Computed values

Rb3AuSn4 (space group Pmmn), (100) surface, 17.7 Å film / HISS / computed bandgap energy 0.58 eV
YCuPb, thin film exposing the (10-10) face, about 8 Å thick, with Ag for the outermost Cu / hybrid DFT (HSE06) / WF 4.50 eV
Hf3Ta3ZrV2 (space group #146) / DFT (PBEsol) / DOS within ~0.4 eV of E_F 1.293 states/eV per atom / mixing energy relative to HfTaZr and HfTaV in the P3m1 structure -14.06 meV atom⁻¹
Y4Cu4O4Se3S (space group #107) / r2SCAN+rVV10 / hole conductivity effective mass (directional harmonic mean) 0.710 m0
La3TiSb5 (space group #193), substitutional Hf on the Ti site, 1 in 4 / r2SCAN+rVV10 (remark: doubtful) / DOS within ~0.4 eV of E_F 0.301 states/eV per atom
HfV3O8 (space group #8) / hybrid DFT (HSE06) / DOS within ~0.4 eV of E_F 0.019 states/eV per atom / max. atomic spin moment m_s 0.845 Bohr magnetons
WCo3Al2 (space group P4/mmm), (110) surface, 3.9 Å film / DFT (r2SCAN) / mean nearest-neighbour (NN) spacing 2.449 Å / geometric slab thickness excluding atomic radii 2.273 Å / min. internuclear distance 2.394 Å
ordered Ta0.5Nb0.5Ru2Co (space group #25), neutral Co-on-Ta antisite defect, 32-atom cell / DFT (r2SCAN) / DOS within ~0.4 eV of E_F 0.949 states/eV per atom / spin polarization near E_F -18.68 % / total magnetization of the cell 15.94 Bohr magnetons / max. atomic spin moment m_s 2.003 Bohr magnetons
monoclinic magnesium tungstate, substitutional Ir on the W site, 1 in 8 / DFT-LDA (remark: doubtful: differences from other cells or methods may come from unequal k-meshes, smearings or other settings) / max. atomic spin moment m_s 1.350 Bohr magnetons
ST12 germanium, substitutional Mg (site 1 of 2), 1 in 48 / hybrid DFT (HSE06) (remark: doubtful: it includes the strain energy of another functional's geometry) / energy of substitution 1.55 eV
RuCo2CuAl4 (space group #139) / DFT (r2SCAN) / E_f -0.53 eV per atom
InSnBi (11-20) surface (space group #156), 6.8 Å film / hybrid DFT (HSE06) (remark: doubtful) / DOS within ~0.2 eV of E_F 0.258 states/eV per atom